Formula	Symmetry	Method	ΔE<sub>f</sub> [eV/atom]
MoSeCl<sub>3</sub>	C2/m, #12	r²SCAN+rVV10	-0.98